{"formula": "InP(110) (clean surface)", "case": "C atom (in C6H18N3Ti; bonded to 3 H and N; one of 6 alike) of the adsorbed product of the step Ti(NMe2)4 → Ti(NMe2)3* + NMe2*, surface coverage 0.68 nm⁻²", "xc": "HSE06 ΔSCF on r²SCAN+rVV10 geometries", "remark": "its lab check passed, but had no case like this; the product may have lower forms", "BE(C 1s) relative to E_vac of the surface prior to adsorption (single-line experimental calibration) [eV]": 290.71}
{"formula": "pristine molybdenum (110) surface", "case": "one impact of a neutral 75 eV Ar atom, incidence angle 0° from the normal, aiming point displaced 0.1 Å from the centre of the widest gap between the outermost atoms, closest approach of the incident line 1.56 Å to one topmost Mo and 1.72 Å to another, substrate temperature 0 K", "xc": "r²SCAN molecular dynamics", "remark": "one trajectory, not a mean", "final kinetic energy Ek of the atoms left behind after a 703 fs simulation [eV]": 13.27, "final potential energy gain after 703 fs [eV]": 19.30, "energy lost to the surrounding solid (modeled as damping) by the end of the simulation at 703 fs [eV]": 40.26}
{"formula": "sapphire (aluminum oxide)", "case": "Ta dopant on an Al site (Ta_Al), charge state -1, total spin 3/2, approximate point group C3", "xc": "DD-PBE0 on HSE06 geometries", "sum of Al atomic spin populations [electrons]": 0.13, "sum of O atomic spin populations [electrons]": 0.80, "sum of Ta atomic spin populations [electrons]": 2.06}
{"formula": "diffusion of H along the coincidence interface between Ir(111) and Ti-terminated TiN(111)", "case": "near-coincidence 16:13 cell, rotated through 13.9°, TiN layer under 0.8% and 0.8% in-plane strain", "xc": "r²SCAN", "remark": "this method missed its lab check; an idealized interface", "Em of interstitial H along [1̄01] [eV]": 0.46, "Em of interstitial H along [12̄1] [eV]": 0.46}
{"formula": "the gas-phase protolysis Al(CH3)3 + CH3CH2OH → Al(CH3CH2O)(CH3)2 + CH4", "xc": "ωB97M-V//ωB97X-D3(BJ)", "molar reaction enthalpy ΔrH at T = 298 K [kJ mol⁻¹]": -146.2, "ΔGr at 1 bar and 100 °C [kJ mol⁻¹]": -138.1, "ΔGr at 1 bar and 200 °C [kJ mol⁻¹]": -135.4, "ΔGr at 1 bar and 300 °C [kJ mol⁻¹]": -132.5, "ΔGr at 1 bar and 400 °C [kJ mol⁻¹]": -129.5}
{"formula": "gaseous InMe(OMe)", "case": "name: methoxo(methyl)indium", "xc": "binary-encounter-Bethe (BEB) theory on G0W0 levels//ωB97X-D3(BJ)", "remark": "not checked against measurements", "position of the maximum in the electron ionisation cross-section [eV]": 76}
{"formula": "CuAl2", "sg": "I4/mcm", "case": "Ti-N pair (Ti on Al's site and interstitial N), θ phase structure, 96-site supercell, 3.99 Å apart, sharing no host neighbours, N beside 4 Al", "xc": "r²SCAN", "relaxation volume difference ΔΩ_rel (pair minus sum of isolated defects) [Å³]": 0.5, "largest shift in position of any host atom [Å]": 0.17, "Bader charge on Ti [e]": 1.10, "shortest Ti-Cu interatomic distance [Å]": 2.61, "off-centre shift of titanium relative to its lattice site [Å]": 0.13, "Bader charge on N [e]": -2.42}
{"formula": "pristine tungsten (100) surface", "case": "one impact of a neutral 25 eV He atom, θ = 0° from the surface normal, impact parameters b1 = 1.21 Å and b2 = 1.58 Å (both top-layer W), T_slab = 0 K, depth = 0 at the topmost host atom, negative above", "xc": "r²SCAN molecular dynamics", "remark": "one trajectory, not a mean", "projectile–nearest-atom separation at 340.9 fs [Å]": 1.66}
{"formula": "rutile germania", "sg": "P4₂/mnm", "case": "Ga dopant on a Ge site neighboring a Si dopant on a Ge site (Ga_Ge–Si_Ge), charge 0, spin 1/2, about Cs symmetry, nucleus: Ge with 6 O at 1.87 to 1.92 Å, 4.27 Å from the atom with the most spin, mean of 2 alike", "xc": "HSE06", "⁷³Ge NQCC (eQV_zz/h) [MHz]": 17.8, "asymmetry parameter η": 0.24, "net spin within the atom's Voronoi cell [electrons]": 0.000, "site-projected net spin of s character (PAW sphere) [electrons]": -0.001, "integrated d spin density inside the atomic PAW sphere [electrons]": 0.001}
{"formula": "AlPt", "sg": "P2₁3", "case": "free-standing (100) slab, 0.73 nm thick,, 6 atomic layers, Al/Pt termination on both surfaces, each cut 0.92 Å above the next Al/Pt layer, ordered O adlayer on the top surface at 4.2 atoms/nm², T = 300 K, transport along the higher-conductance in-plane <100> direction", "xc": "r²SCAN", "remark": "not checked against measurements", "G_ball/W (ΔEF = -0.2 eV) [G₀/nm]": 2.95, "G_ball/W (ΔEF = -0.1 eV) [G₀/nm]": 2.97, "G_ball/W (ΔEF = +0.1 eV) [G₀/nm]": 2.67, "G_ball/W (ΔEF = +0.2 eV) [G₀/nm]": 1.75}
{"formula": "amorphous Ga-Zn oxide (Ga:Zn = 1:5)", "case": "Ga atom (bonded to 4 O; 3.76 Å from the defect) at an O vacancy holding one H (charge +1; as H on metal; the missing O was bonded to 1 Ga and 3 Zn; nearest metals Ga at 1.8 Å, Zn at 2.1 Å, Zn at 2.6 Å, Zn at 2.8 Å and Ga at 3.2 Å)", "xc": "r²SCAN", "remark": "not checked against measurements; a learned potential made the glass; without the cell's charged background, about 0.2 eV higher per unit of positive charge; with the core hole its sign may differ", "ΔEB(Ga 1s, initial state) with respect to the pristine-film Ga average [eV]": 0.25, "initial-state chemical shift of the Ga 1s XPS binding energy from the same atom's defect-free value [eV]": 0.09}
{"formula": "a Ge vacancy near the interface of pseudomorphic Ge on Si(001)", "case": "3.6 Å into the Ge from interface 1, at a site bonded to 4 Ge", "xc": "HSE06", "remark": "one site in one model; this method missed its lab check", "ε(-1/-2) − E_VBM, Si [eV]": 1.23, "distance of the (-1/-2) trap level below EC of Si [eV]": -0.11}
{"formula": "fivefold-coordinated site on the α-AlF₃ (011̄2) surface", "case": "ligand transfer F* + BBr3 → Br* + BFBr2, which hands Br to a top Al atom (originally bonded to 5 F), 1.92 nm² slab cell", "xc": "HSE06-D3(BJ)//r²SCAN+rVV10", "remark": "not checked against measurements", "ΔE of the deepest bound state found vs. the separated reactants [eV]": -1.57}
{"formula": "iridium (Ir)", "sg": "Fm3̄m", "case": "atomic oxygen adsorbed on the (111) surface, non-reconstructed (332) vicinal, 12.5 Å terraces separated by close-packed type-B steps with triangular microfacets, O at the step in 2-fold coordination with edge Ir, O–O spacing 8.1 Å along the step", "xc": "RPBE on rescaled PBEsol geometries", "remark": "not checked against measurements", "ΔE vs. lowest-energy terrace site [eV]": -0.71}
{"formula": "amorphous oxide with a metal composition of In:Ga:Zn = 1:1:2", "case": "O atom (neighbours Ga at 1.97 Å (which has 4 O), Ga at 1.98 Å (4 O), Zn at 1.99 Å (4 O), In at 2.31 Å (5 O); 1.99 Å from the defect) at an O vacancy (charge +2; the missing O was bonded to 1 Ga and 3 Zn; nearest metals Zn at 1.7 Å, Zn at 2.4 Å, Ga at 2.4 Å, Zn at 3.0 Å and Ga at 3.3 Å)", "xc": "r²SCAN ΔSCF", "remark": "not checked against measurements; a learned potential made the glass; includes a lasting rearrangement of the glass; without the cell's charged background, about 0.2 eV higher per unit of positive charge", "O 1s core-level binding energy shift relative to the O average in the defect-free film [eV]": 0.49}
{"formula": "pristine (111) facet of Au", "case": "ordered monolayer of the amine C8H19N (R-NH2 → RNH2*, R = octyl), 3.92 molecules/nm², 2 per cell", "xc": "r²SCAN+rVV10 on rev-vdW-DF2 geometries", "remark": "not checked against measurements; without the herringbone reconstruction", "surface work function prior to functionalisation [eV]": 5.30}
{"formula": "hexagonal lanthana", "case": "Al dopant on a La site neighboring a N dopant on an O site (Al_La–N_O), O site (4 × La, 2.37–2.45 Å), q = -1", "xc": "r²SCAN", "Bader atomic charge at a single O site (distance to defect centre: 3.6 Å) [e]": -1.37, "average Bader charge of 2 La atoms 3.8 Å from the defect center [e]": 2.08, "Bader atomic charge at a single La site (distance to defect centre: 3.9 Å) [e]": 2.10, "Bader atomic charge at a single O site (distance to defect centre: 4.1 Å) [e]": -1.44, "Bader atomic charge at a single O site (distance to defect centre: 4.3 Å) [e]": -1.41, "average Bader charge of 2 La atoms 5.7 Å from the defect center [e]": 2.08}
{"formula": "HCHO* → HCO* + H* on EtCp-precovered Rh(111) (1.9 EtCp/nm²)", "case": "slab cell with a surface area of 1.57 nm²", "xc": "rev-vdW-DF2", "remark": "this method missed its lab check on clean surfaces' barriers", "Ea from the adsorbed reactant [eV]": 0.10, "reverse activation barrier from the separately adsorbed products [eV]": 0.77}
{"formula": "PtAl2", "sg": "Fm-3m", "case": "Zn on Al's site", "xc": "r²SCAN", "remark": "not checked against measurements", "Zn impurity formation energy, referenced to bulk Zn and bulk Al [eV]": 0.84}
{"formula": "one additional O atom incorporated in an amorphous Ni₆₀Nb₄₀ matrix", "case": "single cell, most stable site, Nb neighbors at 2.14, 2.18, 2.25, 2.26, 2.26, 2.72 Å, ZPE not included", "xc": "RPBE on rescaled r²SCAN geometries", "remark": "not checked against measurements; a most stable site has a host atom moved to another place, and a lower one may have been missed; a learned potential made the glass", "solution energy per atom at the most stable site relative to triplet O₂ gas [eV]": -3.03}
{"formula": "gas–solid reaction 1 MoO₂Br₂(g) + 8/3 SiH₃CH₃(g) → 1 MoSi₂(s) + 2/3 SiBr₃CH₃(g) + 2 CO(g) + 7 H₂(g)", "xc": "RPBE//rev-vdW-DF2", "remark": "this method missed its lab check, putting depositions too far uphill", "ZPE-uncorrected reaction energy (electronic energies only) [eV]": 2.81, "ΔG at 200 °C with each gas at 1 bar [eV]": -1.09, "ΔG at 300 °C with each gas at 1 bar [eV]": -1.75, "ΔG at 400 °C with each gas at 1 bar [eV]": -2.42}
{"formula": "amorphous In-Ga-Zn oxide (In:Ga:Zn = 1:4:1)", "case": "O atom (bonded to 2 Ga and 1 Zn; 3.84 Å from the defect) at an O vacancy holding one H (charge +1; as H on metal; the missing O was bonded to 1 In and 2 Ga; nearest metals Ga at 1.8 Å, Ga at 1.9 Å, In at 2.4 Å, Ga at 3.2 Å and Ga at 3.5 Å)", "xc": "r²SCAN", "remark": "such values missed their lab check; a learned potential made the glass", "C_Q (e²qQ/h) of ¹⁷O [MHz]": 5.15, "electric field gradient asymmetry parameter": 0.78}
{"formula": "rhombohedral perovskite LAO", "case": "F dopant on an O site neighboring an O monovacancy (F_O–V_O), at the energy minimum of the migration path", "xc": "HSE06", "remark": "rough, as the host's stress is far from linear; a rival form or path lies close; the pair may not be bound; not checked against measurements", "algebraically smallest eigenvalue of Pij, the elastic dipole tensor, in the +1 charge state with EF at the valence-band edge (positive if the crystal expands) [eV]": -2.7, "second-largest principal value of the elastic dipole tensor Pij at q = +1 with the Fermi level at the valence band edge (positive sign for expansion) [eV]": 0.9, "P_max(q = +1, EF = E_VBM), largest eigenvalue of the elastic dipole tensor (positive = expansion) [eV]": 1.4}
{"formula": "the reaction Al(N(CH3)2)* → Al* + N(CH3)2* on Al/Rh-terminated RhAl(110) precovered with 5.9 P per nm²", "case": "1.01 nm² cell", "xc": "rev-vdW-DF2", "remark": "this method puts whole depositions too far uphill; the surface itself rearranges", "reaction energy relative to isolated adsorbed species, without coadsorbate interactions [eV]": 0.97}